Simulation summary

At the HSE06 level, a substitutional Al dopant next to a Fe interstitial in Si (charge +1, spin 2, about Cs symmetry, nucleus: Si with 4 Si at 2.34 to 2.36 Å, 4.81 Å from the atom with the most spin, mean of 2 alike) shows a ∫(ρ↑ − ρ↓) dV over the atom's Voronoi cell of 0.032 electrons, a s-projected spin magnetization within the atom's PAW sphere of 0.002 electrons, a l = 1 component of the spin population in the atom's PAW sphere of 0.014 electrons and a d contribution to the site's PAW-sphere spin magnetisation of 0.001 electrons.
At the r2SCAN level, Si at the Σ13 (320)[001] STGB in fcc Cu (one solute per 0.69 nm² of GB, occupying the Cu site that is most compressed) (remark: this method missed its lab check) shows an energy change on moving the solute from a substitutional site in bulk Cu to the segregation site of -0.31 eV.
At the LAK on r²SCAN geometries level, a Zn atom (bonded to 4 O; 3.87 Å from the defect) at interstitial H (charge -1; as a hydroxyl; nearest metals Zn at 2.6 Å, In at 2.7 Å, In at 2.8 Å, Zn at 2.9 Å and Zn at 2.9 Å) in a-InZnO (In:Zn = 1:3) (remark: such values missed their lab check; a learned potential made the glass; it may ionize in a larger cell; metals trap two of the electrons, and in HSE06 such forms are almost never as stable as charge +1) shows a ⁶⁷Zn NQCC (C_Q) of -25.7 MHz.
According to r2SCAN, a Si self-interstitial in zinc-blende Si₀.₅Ge₀.₅ (an ordered alloy, charge 0, C1 symmetry, local vibrational mode: the 3rd highest of 4, in a phonon gap) has an angle between ⟨111⟩ and the displacement of the defect Si atom of 13 °.
At the r2SCAN level, (Zn, Si) co-doped layered hexagonal AlN with 8.33% Zn and 8.33% Si on the cation sites, layers held flat (on a wurtzite-phase (0001) template at +2% epitaxial strain, single quasirandom Al₄₀Zn₄Si₄N₄₈ supercell) (remark: not checked against measurements) shows an a of 3.167 Å and a c-axis lattice constant of 4.359 Å.
According to r²SCAN-D4//ωB97X-D3(BJ), the product complex of the gas-phase ligand exchange ScCl3 + Al(N(CH3)2)3 → Sc(N(CH3)2)Cl2 + Al(N(CH3)2)2Cl (singlet state) (remark: not checked against measurements) has a ΔH_298 with respect to the isolated reactants of -249.2 kJ/mol.
According to ωB97M-V/SMD//B3LYP-D4 with no outer waters, the aqueous species Al(H₃SiO₄)₂(H₂O)₄⁺ (octahedral, singlet, ligand bound by 2 O, protonated at O ×6; ligand, in any protonation state: silicate) has an IAO net charge q(Al) of 1.47 e, an avg. IAO charge on a bound H₃SiO₄ ligand of -0.56 e, an IAO charge per coordinated H2O (avg.) of 0.16 e and a highest IAO charge on any H atom of 0.442 e.
At the rev-vdW-DF2 level, the reaction cyclo[C(CHCH3)CHCH(O)CHCH]* → cyclo[C(CCH3)CHCH(O)CHCH]* + H* on Ru(10-11) (remark: this method missed its lab check) shows an activation energy (Ea) relative to the adsorbed reactant state of 0.40 eV.
At the r2SCAN level, an O atom (bonded to 1 In, 1 Ga and 2 Zn; 3.82 Å from the defect) at interstitial H (charge -1; as H on metal; nearest metals Ga at 1.6 Å, Zn at 1.8 Å, Zn at 2.5 Å, Ga at 2.6 Å and Zn at 2.7 Å) in a-InGaZnO₄ obtained at a quenching rate of 3 K ps⁻¹ (remark: such values missed their lab check; a learned potential made the glass; usually not the lowest form at this charge) shows a ¹⁷O quadrupolar coupling constant C_Q of 3.06 MHz and an EFG tensor asymmetry of 0.13.
At the r²SCAN+rVV10 on rescaled rev-vdW-DF2 geometries level, Ge-substituted hexagonal MoSi₂(101̄1) (one Mo site, 1.7 Å below the Si-terminated surface) (structural relaxation displaces germanium from the site) (remark: the same calculation in rev-vdW-DF2 missed its lab check on pure metals) shows a substitution energy of Ge for Mo relative to bulk Ge and bulk Mo of 2.05 eV and an energy of segregation from the corresponding site 4.6 Å deep to this site (negative if favorable) of -3.00 eV.
According to rev-vdW-DF2//r²SCAN+rVV10, the reaction SiHCl3(g) → SiCl3* + H* (dissociative adsorption) at two neighbouring top atoms (bare Si and bare Si) on 4H-SiC(0001) with all other sites capped by H (surface cell area 0.98 nm²) (remark: not checked against measurements; its electronic state is in doubt) has an energy of adsorption before reaction, with negative values for bound states of -0.34 eV and a reaction energy with the separated reactants as the zero of energy, to the product of -2.73 eV.
According to CCSD(T)//ωB97X-D3(BJ), electron-impact ion-pair formation from gas-phase Ru(CO)₃ producing Ru(CO)₂⁻ and CO⁺ (remark: not checked against measurements) has a thermochemical onset at 0 K of 14.24 eV.
At the r²SCAN+rVV10//rev-vdW-DF2 level, the reaction Ti(N(CH3)2)3(NH2)(Cp)* → Ti(N(CH3)2)2(NH2)(Cp)* + N(CH3)2* on N/Ti-terminated TiN(100) (remark: this method puts whole depositions too far uphill) shows a reaction energy for separately adsorbed reactants and products of -1.32 eV.
At the r2SCAN level, Si_W at the (211) twin boundary in C11b WSi₂ (most favourable site, one antisite defect per 0.85 nm²) shows a nearest-neighbor Si-Si separation around the Si antisite of 2.32 Å, a d_min(Si-W) at the antisite atom of 2.78 Å, a Si-antisite Bader charge of 0.04 e and a Voronoi-partitioned volume per atom for the Si antisite atom of 15.4 Å^3.
At the LDA level, P21/c ZrO₂ with 6.25% of the cations replaced by Al and 6.25% by Ta (film constrained in plane to the (001) net of the polar phase, biaxially strained by 0%, own lowest-energy orientation, alloy modeled by one Zr₂₈Al₂Ta₂O₆₄ SQS) (remark: not checked against measurements) shows an orientationally averaged static dielectric constant, clamped cell of 20.1, a static relative permittivity perpendicular to the film plane, strain held fixed, long axis along the normal and twofold axis lying in the plane of 16.5, an average high-frequency dielectric constant ε∞ of 5.30, a smallest principal component of the clamped static dielectric tensor of 16.4, a median principal value of the static relative permittivity tensor, constant strain of 21.6 and a largest eigenvalue of the static dielectric tensor at fixed strain of 22.2.
At the r²SCAN+rVV10 level, a surface F atom (bonded to 3 In; 1.2 Å below the surface's top heavy atom; one of 4 alike) of surface-fluorinated (111)-oriented bixbyite In₂O₃ (fluorine areal density 10.1 nm⁻²) (remark: one of several forms of this termination) shows a minimum F–In bond length of 2.15 Å and a longest F–In bond length of 2.28 Å.